When In2Al4N3Sb3 in No. 156 is calculated with r2SCAN+rVV10, the electronic DOS in a window of about ±0.4 eV centered on the Fermi energy is 0.260 states/eV per atom.
We ran PBE on Co2Pt3PdNi2 in No. 25 ((100) in-plane biaxial strain of -1%) and found that its electronic DOS in a window of about ±0.2 eV centered on the Fermi energy is 1.413 states/eV per atom, its spin polarisation of the electronic states near the Fermi level is -66.44 %, its max. atomic spin moment ms is 1.934 Bohr magnetons, its strain energy Es is 2.297 meV atom⁻¹ and its mean in-plane stress σ∥ (positive = tensile) is -2.626 GPa.
When Fe2Co3Ni3 in No. 26 (+3.6% [001]/[010] shear strain) is calculated with PBEsol, the electronic DOS in a window of about ±0.4 eV centered on the Fermi energy is 0.924 states/eV per atom, the spin polarisation of the electronic states near the Fermi level is -42.74 %, the max. atomic spin moment ms is 2.650 Bohr magnetons, the strain energy Es is 2.617 meV atom⁻¹ and the shearing stress is 2.150 GPa.
We ran HSE06@PBE on BN in Fmm2 (-3.6% biaxial strain in the (010) plane, other dimensions held) and found that its calculated band gap Eg is 4.84 eV. Experimentally, unstrained BN (phase not stated) has a band gap of 6.0 eV (indirect).
We ran PBEsol on Cd2ZnS3 in No. 119 (uniaxial [100] strain of +3%, laterally clamped) and found that its CBM effective mass is 0.12 m_e.
When HfZrCu2Si4 in No. 99 is calculated with PBE, the cell parameter a is 3.700 angstrom, the lattice parameter c is 9.036 angstrom, the density is 6.835 g cm⁻³, the mean distance to the closest neighbouring atom is 2.552 angstrom, the shortest Hf–X distance (X in the first shell) is 2.741 angstrom and the largest Hf–ligand distance in the first coordination shell is 3.013 angstrom.
When NaAgCl2 in R-3m is calculated with PET-OMat-S (machine-learned potential), the G_VRH is 8.47 GPa, the E_Hill is 23.33 GPa, the second-order elastic constant C11 is 46.57 GPa, the second-order elastic constant C12 is 26.75 GPa, the second-order elastic constant C13 is 24.51 GPa and the second-order elastic constant C33 is 42.63 GPa.
We ran GFN1-xTB (tight binding) on GaAlAs2 in No. 156 and found that its G_VRH is 29.42 GPa, its E_Hill is 76.10 GPa, its second-order elastic constant C11 is 104.7 GPa, its second-order elastic constant C12 is 46.45 GPa, its second-order elastic constant C13 is 31.66 GPa and its second-order elastic constant C33 is 123.9 GPa.
We ran r2SCAN on a two-dimensional crystal of W3S4Se2 (remark: doubtful) and found that its electron affinity (EA) is 3.62 eV.
We ran PBEsol on Mn3ZnN in No. 221 ((001) in-plane biaxial strain of -2%) and found that its density is 8.074 g cm⁻³, its mean distance to the closest neighbouring atom is 1.989 angstrom, its shortest Zn–X distance (X in the first shell) is 2.583 angstrom, its largest Zn–ligand distance in the first coordination shell is 2.623 angstrom and its εzz (z normal to the (001) plane) is 1.036 %.
When Ga2SeS in Pmn21 (at 2 GPa) is calculated with PBE, the calculated band gap Eg is 1.64 eV.
We ran PBE on AgInOS in P3m1 and found that its electronic DOS in a window of about ±0.2 eV centered on the Fermi energy is 0.393 states/eV per atom and its mean Fermi velocity ⟨vF⟩ is 2.898 10⁵ m/s.